DFT results

When the reaction Si2Cl6(g) → SiCl3* + SiCl3* (dissociative adsorption) at the two atoms of one dimer (bare Si and bare Si) on Si(001)-(2×1):H surface, apart from the reacting sites (lateral cell area of 2.36 nm²) is calculated with HSE06-D3(BJ)//r2SCAN+rVV10 (remark: not checked against measurements), the reactant adsorption energy (negative if bound) is -0.83 eV and the reaction energy with the separated reactants as the zero of energy, to the product is -3.36 eV. When the reaction O-H* + SiMe3Cl → O-SiMe3* + HCl (first ligand exchange) on α-cristobalite SiO2(101) with 4.9 single silanols per nm² (1.63 nm² cell) is calculated with rev-vdW-DF2//r2SCAN+rVV10 (remark: not checked against measurements), the reactant adsorption energy (negative if bound) is -0.51 eV, the E_rxn (separated products vs. separated reactants) is -0.20 eV, the reaction energy at the most stable site found, from separated reactants to separated products is -0.27 eV, the product-complex energy relative to the separated reactants (products adsorbed, not yet desorbed) is -0.48 eV and the desorption energy of the gaseous product is 0.28 eV.